| formula | case | method | remark | quadrupole coupling C_Q of ²H [MHz] | field-gradient asymmetry η |
|---|---|---|---|---|---|
| low-density a-InGaZnO4 model with ρ = 5.24 g·cm⁻³ | H atom (of a hydroxyl; nearest O at 0.972 and 2.15 Å; its O has In at 2.22 Å (which has 5 O), In at 2.23 Å (6 O), In at 2.41 Å (3 O)) at interstitial H (charge -1; as a hydroxyl; nearest metals In at 2.5 Å, In at 2.7 Å, Zn at 2.8 Å, In at 2.8 Å and In at 3.1 Å) | LAK on r2SCAN geometries | such values missed their lab check, which had only other elements; a learned potential made the glass; metals trap two of the electrons, and in HSE06 such forms are almost never as stable as charge +1; includes a lasting rearrangement of the glass | 0.282 | 0.04 |